Simulation summary

ωB97X-D3(BJ) predicts that the gas-phase ligand exchange Ti(CH3CH(CH3)O)4 + Si2H6 → TiH(CH3CH(CH3)O)3 + CH3CH(CH3)OSiH2SiH3 has a Ti-O distance (reacting bond in the first reactant) of 1.80 Å, a Ti-O Mayer bond order (reacting bond in the first reactant) of 0.97, a Hirshfeld charge on the Ti in the first reactant of 0.60 e, a Si-H distance (reacting bond in the second reactant) of 1.49 Å, a Si-H Mayer bond order (reacting bond in the second reactant) of 0.95 and a Hirshfeld charge on the Si at the reaction site in the second reactant of 0.2 e.